Simulation summary

We ran r2SCAN-L on AgCuIn2 (I4/mmm) and found that its density of states N(E) averaged over approximately EF ± 0.2 eV is 0.342 states/eV per atom and its Fermi velocity averaged over the Fermi surface is 10.78 10⁵ m/s.
When Zn₅CdS₅Se (P3m1, #156) is calculated with HSE06 hybrid DFT, the calculated minimum direct band gap is 2.407 eV.
When VMg₂O₃ (Immm, #71) is calculated with GGA-PBEsol, the E_form is -2.39 eV per atom.
When CuNi₆Ta (P6̄m2, #187) is calculated with GGA-PBEsol, the lowest zone-centre optic mode frequency (negative when imaginary) is 102.4 1/cm, the e-ph resistivity at room temperature (I ∥ ab) is 25.09 micro-ohm cm, the phonon-limited electrical resistivity ρc at room temperature is 25.60 micro-ohm cm, the total EPC strength λ is 0.113 and the electron mean free path at room temperature is 10.32 nm.
When ScFBrI (R3m, #160) is calculated with vdW-DF-C09, the average volume per atom is 22.1 Å^3/atom.
We ran HSE06 hybrid DFT on BiBa₂KO₅ (Immm, #71) (under biaxial strain of -3% in the (010) plane, other dimensions fixed) and found that its calculated minimum direct band gap is 3.354 eV.
When CuCo₂Hf₃ (P4/mmm, #123) is calculated with HSE06 hybrid DFT, the calculated band gap is 0.00 eV.
We ran optB88-vdW on ZnPt₂Au (P4/mmm, #123) and found that its lowest zone-centre optic mode frequency (negative when imaginary) is 69.62 1/cm.
When Ru2Cu (P-6m2) is calculated with PBEsol+SOC, the magnetization M is 0.08 μB/atom.
We ran AM05 on SnPd₅ (C2, #5) (in the Ag₅Sn lattice) and found that its density of states N(E) averaged over approximately EF ± 0.2 eV is 0.777 states/eV per atom.
We ran optB86b-vdW on NiAl (P6/mmm) and found that its density of states N(E) averaged over approximately EF ± 0.2 eV is 0.389 states/eV per atom.
When Cs2CaTeS (Ima2) is calculated with HSE06 hybrid DFT (remark: doubtful: the cell and its end members may not have kept one structure), the E_mix (ref. Cs₂CaTe₂ and Cs₂CaS₂, both Ibam) is 8.032 meV atom⁻¹.
When NbTiC₂ (R3m, #160) is calculated with PBEsol+SOC (remark: doubtful: it includes the strain energy of another functional's geometry), the E_form is -0.57 eV per atom.
We ran LDA+SOC on VSe (P6₃/mmc, #194) (ε_biax = -0.8% in the (0001) plane) (remark: not the ground state) and found that its magnetization M is 1.14 μB/atom.
We ran PET-OMat-S (machine-learned potential) on Zn₄Ag₂Au₄SrBa (C2/m, #12) and found that its E_form is -0.42 eV per atom.
We ran EAM (force field) on Ti3Mo2 (R-3m) and found that its incompressibility is 145 GPa.
When Ti₂Zr₃NbN₆ (P3̄m1, #164) is calculated with r2SCAN+SOC, the density of states N(E) averaged over approximately EF ± 0.4 eV is 0.385 states/eV per atom.
We ran HSE06 hybrid DFT on Na₂Mg₂PBi (P4mm, #99) and found that its calculated band gap is 1.00 eV.
When rhombohedral BiBa₂SbO₆ (under biaxial strain of +2% in the (0001) plane, other dimensions fixed) is calculated with GGA-PBEsol, the lowest zone-centre optic mode frequency (negative when imaginary) is 50.68 1/cm, the mean electronic dielectric constant ε∞ is 5.615, the polarization-averaged long-wavelength refractive index is 2.369 and the birefringence (ne − no) is -0.076.
When PbSi₂CGe₂ (Imm2, #44) is calculated with r2SCAN+rVV10, the density of states N(E) averaged over approximately EF ± 0.2 eV is 0.343 states/eV per atom.
We ran HSE06 hybrid DFT on TaLaCa₂O₆ (C2/m, #12) (sheared by +3.38% between the [100] and [010] axes) and found that its calculated minimum direct band gap is 4.834 eV.
When Mg2RuCd (Imm2) (on the lattice of Mg2RuIn) is calculated with r2SCAN meta-GGA, the calculated band gap is 0.00 eV.
When AlGa₃As₂Sb₂ (Pmm2, #25) is calculated with GGA-PBEsol, the lowest zone-centre optic mode frequency (negative when imaginary) is 49.35 1/cm.
When Cu2B2S3Se (C2) is calculated with DFT-LDA (remark: doubtful: it includes the strain energy of another functional's geometry), the E_form is -0.40 eV per atom.